First-principles data

crystal, space group, theory, remark, shear modulus (Hill average) [GPa], Young's modulus (Hill average) [GPa], elastic constant C11 [GPa], elastic constant C12 [GPa], elastic constant C13 [GPa], elastic constant C33 [GPa]
Mg4AuAl, I422, EAM (force field), doubtful: it relaxed to a cell whose proportions differ from the given one's by over 8%, 12.40, 34.82, 65.00, 60.15, 48.90, 102.5
Cd3Zn3Se5Te, P3m1, PET-MAD-S 1.6 (machine-learned potential), -, 20.01, 53.06, 77.11, 37.55, 33.08, 96.86
ordered ZnSe0.25Te0.75, P3m1, PET-OMat-S (machine-learned potential), -, 21.19, 54.93, 75.20, 34.74, 23.70, 89.30
Hf2W3VC6, P3m1, PET-OMAD-S (machine-learned potential), -, 149.9, 383.4, 461.5, 144.7, 239.0, 439.1